Computed values

We ran r²SCAN ΔSCF on the Sc_Hf–H_i center in HfZrO4 (HZO) [Pc] (polar orthorhombic phase, Hf and Zr in alternate (001) planes, charge -2, atom: Sc with 7 O at 2.13 to 2.41 Å, part of the defect) (remark: such values missed their lab check, which had only other elements) and found that its core-level Sc 2p binding-energy shift (relative to Sc on Hf's site at charge -1) is 0.05 eV, its initial-state part of the Sc 2p shift (relative to Sc on Hf's site at charge -1) is 0.15 eV and its final-state (screening) part of the Sc 2p shift (relative to Sc on Hf's site at charge -1) is -0.10 eV.